Simulation summary

gaseous CrCpF⁻, sextet, anion of: (cyclopentadienyl)fluorochromium by ωB97X-D3(BJ) -> net atomic charge of chromium in the Hirshfeld scheme 0.11 e, Cp ligand charge (Hirshfeld) -0.62 e, net atomic charge of fluorine in the Hirshfeld scheme -0.49 e, Hirshfeld ρ_s(Cr) 4.63, cyclopentadienyl ligand spin population from Hirshfeld analysis 0.29, Hirshfeld ρ_s(F) 0.08